Computed values

Compound  Space group  System  Method  Remark  Result
hexagonal elemental ruthenium (Ru)  P6_3/mmc  ledge along [0001] on the (10-10)-oriented surface, unreconstructed, terrace ending in a close pair of planes, one layer high, from the vicinal (3-1-20) surface with terraces 6.7 Å wide, second lowest-energy edge termination in PBEsol, whose least coordinated atom is Ru with 5 neighbours  DFT (PBEsol)  the same calculation in r2SCAN+rVV10 missed its lab check  step energy per repeat unit along the edge 1198 meV; step formation energy β per unit length 282.9 meV/Å
cubic ruthenium monoaluminide (RuAl)  Pm-3m  step running parallel to [010] on Al-terminated (100) terraces, unreconstructed, one layer high, from the vicinal (401) surface with terraces 11.9 Å wide, lowest-energy edge termination in PBEsol at midway chemical potentials, whose least coordinated atom is Al with 6 neighbours, with 0.5 more Al atoms per period than the crystal and its terraces would have  RPBE on rescaled PBEsol geometries  the same calculation in r2SCAN+rVV10 missed its lab check  step energy per repeat unit at the midpoint of the pure-element chemical potential limits 885 meV; step line energy at the midpoint of the chemical potential range bounded by the pure elements 292.9 meV/Å; E_step per period (Ru-rich, μ_Ru = μ of pure Ru) 1199 meV; E_step per period (Al-rich, μ_Al = μ of pure Al) 570 meV
cubic nickel monoaluminide (NiAl)  Pm-3m  step running parallel to [010] on Al-terminated (100) terraces, unreconstructed, one layer high, from the vicinal (501) surface with terraces 14.3 Å wide, second lowest-energy edge termination in PBEsol at midway chemical potentials, whose least coordinated atom is Al with 6 neighbours, with 0.5 more Al atoms per period than the crystal and its terraces would have  LDA on rescaled PBEsol geometries  the same calculation in r2SCAN+rVV10 missed its lab check; may include a rearrangement that the flat terrace's cell can't make  step energy per repeat unit at the midpoint of the pure-element chemical potential limits 544 meV; step line energy at the midpoint of the chemical potential range bounded by the pure elements 191.6 meV/Å; E_step per period (Ni-rich, μ_Ni = μ of pure Ni) 898 meV; E_step per period (Al-rich, μ_Al = μ of pure Al) 189 meV
CoSi2  -  B step (close-packed, with a triangular microfacet) on the (111) surface, fluorite structure, unreconstructed, terrace ending in a whole Si-Co-Si layer, one layer high, from the vicinal (110) surface with terraces 4.3 Å wide, second lowest-energy edge termination in PBEsol at midway chemical potentials, whose least coordinated atom is Si with 3 neighbours, with 1 more Si atom per period than the crystal and its terraces would have  DFT (PBEsol)  the same calculation in r2SCAN+rVV10 missed its lab check  step energy per repeat unit at the midpoint of the pure-element chemical potential limits 1442 meV; step line energy at the midpoint of the chemical potential range bounded by the pure elements 383.9 meV/Å; E_step per period (Co-rich, μ_Co = μ of pure Co) 1880 meV; E_step per period (Si-rich, μ_Si = μ of pure Si) 1005 meV
TiN  Fm-3m  B step (close-packed, with a triangular microfacet) on the N-ended (111) surface, unreconstructed, one layer high, from the vicinal (553) surface with terraces 11.2 Å wide, second lowest-energy edge termination in PBEsol at midway chemical potentials, whose least coordinated atom is N with 2 neighbours, with 0.33 more N atoms per period than the crystal and its terraces would have  RPBE on rescaled PBEsol geometries  the same calculation in r2SCAN+rVV10 missed its lab check; a single point with large forces left, so relaxing it would change the energy; may include a rearrangement that the flat terrace's cell can't make; the unreconstructed terrace may be unstable against steps  step energy per repeat unit at the midpoint of the pure-element chemical potential limits 1885 meV; step line energy at the midpoint of the chemical potential range bounded by the pure elements 622.6 meV/Å; E_step per period (Ti-rich, μ_Ti = μ of pure Ti) 2396 meV; E_step per period (N-rich, μ_N = μ of pure N) 1373 meV
nickel disilicide (NiSi2)  -  A-type step on the (111) surface, fluorite structure, unreconstructed, terrace ending in a whole Si-Ni-Si layer, one layer high, from the vicinal (335) surface with terraces 12.1 Å wide, lowest-energy edge termination in PBEsol at midway chemical potentials, whose least coordinated atom is Si with 5 neighbours, stoichiometric  LDA on rescaled PBEsol geometries  the same calculation in r2SCAN+rVV10 missed its lab check  step energy per repeat unit along the edge 784 meV; step formation energy β per unit length 206.9 meV/Å
moly disilicide (MoSi2)  -  ledge along [1-11] on the (110)-oriented surface, C11b structure, unreconstructed, one layer high, from the vicinal (2 1 -1) surface with terraces 5.9 Å wide, lowest-energy edge termination in PBEsol at midway chemical potentials, whose least coordinated atom is Si with 5 neighbours, stoichiometric  LDA on rescaled PBEsol geometries  the same calculation in r2SCAN+rVV10 missed its lab check  step energy per repeat unit along the edge 569 meV; step formation energy β per unit length 126.5 meV/Å
cubic molybdenum (Mo)  Im-3m  ledge along [010] on the (100)-oriented surface, unreconstructed, one layer high, from the vicinal (701) surface with terraces 10.9 Å wide  LDA on rescaled PBEsol geometries  the same calculation in r2SCAN+rVV10 missed its lab check; not converged with the slab's thickness or the k-mesh  step energy per repeat unit along the edge 50 meV; step formation energy β per unit length 16.0 meV/Å